revTPSS predicts that Mg₂NiZn₃ (No. 166) has a mean density of states in a window of roughly ±0.2 eV centred on E_F of 0.313 states/eV per atom.
r2SCAN predicts that Sc₄P₃Se (No. 221) has a mean density of states in a window of roughly ±0.2 eV centred on E_F of 0.202 states/eV per atom, a G_Hill of 70.15 GPa, a Young's modulus E in the Hill approximation of 171.1 GPa, a C11 of 227.1 GPa, a C12 of 38.69 GPa and a C44 of 57.50 GPa.
MS2 predicts that Be5Ti (P6/mmm) (on the lattice of Be5Zr) has a mean density of states in a window of roughly ±0.2 eV centred on E_F of 0.334 states/eV per atom.
HSE06 gives ZrTiPd (No. 107) a mean density of states in a window of roughly ±0.2 eV centred on E_F of 0.638 states/eV per atom and a mean Fermi speed of 4.275 10⁵ m/s.
PBEsol gives Zr4AuCu (Cmmm) a mean density of states in a window of roughly ±0.2 eV centred on E_F of 0.625 states/eV per atom, a G_Hill of 43.63 GPa, a Young's modulus E in the Hill approximation of 117.3 GPa, a direction-averaged ω_p of 3.617 eV, a (ρλ)_avg over directions of 16.27 10⁻¹⁶ Ω m² and a Poisson's ratio (Hill) of 0.344.
r2SCAN gives MoCu₄ (No. 87) a mean density of states in a window of roughly ±0.2 eV centred on E_F of 0.786 states/eV per atom, a direction-averaged ω_p of 3.058 eV, an in-plane Drude plasma frequency of 2.863 eV, a c-axis unscreened plasma energy of 3.413 eV, a (ρλ)_avg over directions of 13.57 10⁻¹⁶ Ω m² and a basal-plane ρλ of 15.00 10⁻¹⁶ Ω m².
HISS predicts that PdAuNiSn2 (P3m1) has a mean density of states in a window of roughly ±0.2 eV centred on E_F of 0.245 states/eV per atom.
HSE06 predicts that FeP (No. 109) has a mean density of states in a window of roughly ±0.2 eV centred on E_F of 0.259 states/eV per atom, an electron spin polarization in an energy window around E_F of -15.04 % and a max. atomic spin moment m_s of 1.945 Bohr magnetons. Experiment gives FeP (Pnma) an ordered moment of 0.46 μB (for Fe, 4.2 K, Fe I site).